At the HSE06 level, Hf at the Nb position (Hf_{Nb}) (next to 3 C and 3 N) in MoNb2CN2 (#156) (1 out of 8) shows a density of states within about 0.4 eV of the Fermi level of 0.195 states/eV per atom.
According to PBEsol, the (110) face of Al3ZnY4 (#123) (t_film = 5.0 Å) has a work function of 3.12 eV.